{"compound": "α-cristobalite SiO2 cut along the (101) plane and hydroxylated to 4.9 Q³ Si–OH groups per nm²", "system": "etch step (*NH)SiF3 + HCl(g) → *NH2 + SiClF3(g) (HCl breaking the last Si-N back bond), supercell cross-section 1.63 nm²", "method": "HSE06-D3(BJ)//r²SCAN+rVV10", "remark": "r2SCAN+rVV10 missed its lab check on barriers; a higher saddle may lie on the way; the reference surface relaxed to a lower form; the saddle covers only a later part of the step", "barrier height ΔE‡ above the adsorbed pre-reaction complex [eV]": 0.25, "TS energy relative to isolated reactants [eV]": -0.16, "overall activation energy (maximum energy rise from any state to any later state, desorption included) [eV]": 0.45}